{"compound": "Pt4SeS5Te2", "system": "sheet", "method": "PBE+D3(BJ)", "remark": "doubtful", "ionization energy [eV]": 5.31}
{"compound": "Cd5S2Se2Te", "space_group": "Imm2", "system": "(100) surface, 4.3 Å film", "method": "GGA-PBEsol", "ionization energy [eV]": 5.76}
{"compound": "H4NF(10-10)", "space_group": "P63mc, No. 186", "system": "film 11.3 angstroms in thickness", "method": "r²SCAN+D3(BJ)", "ionization energy [eV]": 7.10}
{"compound": "α-MoO3", "space_group": "Pnma", "system": "sheet, 1 layer", "method": "LDA", "ionization energy [eV]": 8.56, "observed": "MoO3 (Pnma): ionisation energy = 9.5 eV"}
{"compound": "Ge4P2BrCl", "system": "two-dimensional crystal", "method": "PW91", "remark": "doubtful", "ionization energy [eV]": 5.40}
{"compound": "Bi2SSe2", "space_group": "R-3m, No. 166", "system": "two-dimensional crystal, 1 monolayer", "method": "LDA", "ionization energy [eV]": 6.19}
{"compound": "alpha-RbC2N3(010)", "system": "film 9.8 angstroms in thickness", "method": "rSCAN", "ionization energy [eV]": 6.49}
{"compound": "RuPdSi2(001)", "space_group": "P21, No. 4", "system": "film 4.7 angstroms in thickness", "method": "optB86b-vdW", "ionization energy [eV]": 4.94}
{"compound": "zinc-blende GaAs", "space_group": "F-43m", "system": "(110) surface, 6.0 Å film", "method": "HSE06", "ionization energy [eV]": 5.39, "observed": "ionisation energy = 5.47 eV ((110) face, 300 K, photoelectric threshold)"}
{"compound": "VNbO4(110)", "space_group": "I41md, No. 109", "system": "film 4.7 angstroms in thickness", "method": "GGA-PBEsol", "ionization energy [eV]": 5.08}
{"compound": "ZnSe", "system": "film with its surfaces parallel to the (10-10) planes, thickness ≈ 14 Å", "method": "GGA-PBEsol", "ionization energy [eV]": 5.65}
{"compound": "K3P(0001)", "space_group": "P63/mmc, No. 194", "system": "film 14.6 angstroms in thickness", "method": "LDA", "ionization energy [eV]": 2.29}
{"compound": "SnO", "space_group": "Pmn21, No. 31", "system": "two-dimensional crystal, 3-layer", "method": "LDA", "ionization energy [eV]": 5.22, "observed": "SnO (P4/nmm): ionisation energy = 4.65 eV (film, p-type, measured in air, photoelectron spectroscopy in air)"}
{"compound": "Si(001)", "system": "H-terminated 8.2 Å slab", "method": "HSE06@PBE", "ionization energy [eV]": 5.52}
{"compound": "W2MoS6", "space_group": "Cm, No. 8", "system": "two-dimensional crystal, 2-layer", "method": "HSE06@PBE", "remark": "doubtful", "ionization energy [eV]": 5.59}
{"compound": "SnSi3", "space_group": "Fmm2", "system": "(010) surface, 19.3 Å film, hydrogen-capped", "method": "r²SCAN", "ionization energy [eV]": 4.40}
{"compound": "CdZnSe2(11-20)", "space_group": "R3m, No. 160", "system": "film 8.3 angstroms in thickness", "method": "WC", "ionization energy [eV]": 5.76}
{"compound": "GeBi2Te4", "space_group": "R3m, No. 160", "system": "two-dimensional crystal, 2-layer", "method": "r²SCAN+rVV10", "remark": "doubtful", "ionization energy [eV]": 5.45}
{"compound": "SiSn(110)", "space_group": "F-43m, No. 216", "system": "H-terminated 8.6 Å slab", "method": "GGA-PBE", "ionization energy [eV]": 4.62}
{"compound": "In2TeSe", "space_group": "R3m, No. 160", "system": "two-dimensional crystal, 1 monolayer", "method": "LDA", "remark": "doubtful", "ionization energy [eV]": 5.45}
{"compound": "NaI", "system": "film with its surfaces parallel to the (110) planes, thickness ~11 Å, Ag replacing the outermost Na atoms", "method": "PBEsol+D3(BJ)", "ionization energy [eV]": 6.18}
{"compound": "monoclinic Ga2S3(010)", "system": "film 6.4 angstroms in thickness", "method": "HSE06@PBE", "ionization energy [eV]": 6.76}
{"compound": "CsKH2F4", "space_group": "I422", "system": "(100) surface, 5.9 Å film", "method": "GGA-PBEsol", "remark": "doubtful: the cells may differ in a second way, such as a distortion that only some of them made, so their differences needn't come from the stated change", "ionization energy [eV]": 7.76}
{"compound": "Sr2NF", "system": "film with its surfaces parallel to the (11-20) planes, around 8 Å thick, {110} surface in the parent cubic setting, substitutional Br on the outermost F sites", "method": "GGA-PBE", "ionization energy [eV]": 2.77}
{"compound": "monoclinic NaOH", "space_group": "P21/m", "system": "(010) surface, 8.4 Å film", "method": "SCAN", "ionization energy [eV]": 4.48}
{"compound": "Ga2TeSe", "space_group": "R3m, No. 160", "system": "two-dimensional crystal, 3-layer", "method": "r²SCAN+D3(BJ)", "remark": "doubtful", "ionization energy [eV]": 4.63}
{"compound": "PbCdSSe", "space_group": "R3m", "system": "(11-20) surface, 8.2 Å film", "method": "vdW-DF-cx", "ionization energy [eV]": 4.84}
{"compound": "Ge5Si", "space_group": "I-4m2", "system": "(100) surface, 4.0 Å film, hydrogen-capped", "method": "PBE0@PBE", "ionization energy [eV]": 5.72}
{"compound": "ZrTiO4(100)", "space_group": "C2/m, No. 12", "system": "film 10.1 angstroms in thickness", "method": "PBE+U", "ionization energy [eV]": 5.57}
{"compound": "InTe", "system": "two-dimensional crystal", "method": "HSE03", "ionization energy [eV]": 5.73}
{"compound": "InGaS2", "system": "two-dimensional crystal", "method": "MS2", "ionization energy [eV]": 6.57}
{"compound": "Mg3P2(111)", "space_group": "Pn-3m, No. 224", "system": "film 13.8 angstroms in thickness", "method": "PW91", "ionization energy [eV]": 4.17}